Computed values

## tetragonal Nb5Ru (P4/mmm), neutral Nb vacancy (VNb) (site 3 of 3), 24-atom cell, Nb-rich growth conditions
r2SCAN results
defect formation energy: 3.21 eV

## Fe5Co7Pt2 (C2/m), neutral Pt-on-Fe antisite (next to 8 Co), 28-atom cell, from the pure elements
r2SCAN results
defect formation energy: 0.54 eV

## triclinic Y6Ge2Se3S (P-1), neutral Y vacancy (VY) (next to 2 Ge, 1 S and 3 Se), 36-atom supercell, elemental reference states
HSE06 results
remark: doubtful: it includes the strain energy of another functional's geometry
defect formation energy: 3.13 eV

## triclinic Rb4Fe2S5 (P-1), neutral Rb vacancy (VRb) (next to 6 S), 44-atom supercell, elemental reference states
WC results
remark: not the ground state; doubtful: it includes the strain energy of another functional's geometry
defect formation energy: 2.46 eV